Computed values

r2SCAN+rVV10 run on Rb2TiTeS2 (space group Cmcm, #63), (311) slab finished: surface energy = 0.3 J/m²
r2SCAN+rVV10 run on In3Te2Se2 (space group C2/m), (31-1) surface finished: surface energy = 0.4 J/m²
r²SCAN run on K2VTe3O12 (space group R-3m, #166), (10-11) slab finished: surface energy = 0.7 J/m²
r²SCAN run on Hg-1212 (Ba2CaCu2HgO6), (102) slab (remark: may be polar) finished: surface energy = 0.9 J/m²
r²SCAN run on rocksalt AlN, (100) slab finished: surface energy = 1.5 J/m²
r²SCAN run on NdRh2Pd4InB (space group P4mm, #99), (100) slab finished: surface energy = 1.6 J/m²
r²SCAN run on AgOF (space group P21/c, #14), (100) slab finished: surface energy = 0.2 J/m²
r2SCAN+U run on TbFeO3 (space group R-3), (2-1-13) surface finished: surface energy = 1.0 J/m²
PBEsol run on Zr2NiAl3 (space group R-3m, #166), (10-14) slab, spin polarization neglected finished: surface energy = 2.1 J/m²
r2SCAN+rVV10 run on Au3InBi2 (space group Cmcm), (100) surface finished: surface energy = 0.7 J/m²
r2SCAN+rVV10 run on (H3O)2TiF6 (space group P41212, #92), (111) slab finished: surface energy = 0.2 J/m²
r²SCAN run on AcOF (space group F-43m, #216), (110) slab finished: surface energy = 0.8 J/m²
r²SCAN run on BaY6Mg2O12 (space group P-6), (10-11) surface (remark: perhaps lowered by a distortion) finished: surface energy = 1.2 J/m²
r²SCAN run on Fe6Ga2B (space group P-62m), (11-21) surface finished: surface energy = 2.0 J/m²
r²SCAN run on CaGa2Sb2O7 (space group R32, #155), (11-20) slab finished: surface energy = 0.6 J/m²
r²SCAN run on ScHf3Co8 (space group R3m, #160), (11-26) slab finished: surface energy = 2.4 J/m²